DFT results

Calculations on the etch step (*Cl)(*PCl)InCl2 → the surface without it + InCl3(g) (InCl3 leaving; once the site has reacted with 3 Cl2) on bare InP(110) (1.47 nm² cell) with HSE06-D3(BJ)//r2SCAN+rVV10 (remark: not checked against measurements; a lower path may exist; it's only for a move to another site; the saddle may be that of another motion) yield an E$_{act}$ of 0.62 eV, a reverse activation energy from the adsorbed products of 0.62 eV and an overall barrier height with desorption, max(E$_{j}$ − E$_{i}$) for state j after state i of 1.82 eV.